Computed values

compound  space group  theory  ratio of absorption cross-section to particle volume for a small sphere suspended in water at wavelengths of 400 to 700 nm [μm²/μm³]  ratio of absorption cross-section to particle volume for a small sphere suspended in water at wavelengths of 700 to 1350 nm [μm²/μm³]
Sr3Zn3Ge2  Cmcm  r2SCAN  19  6.1
LaMg₂Al  #216  r2SCAN  9.6  6.6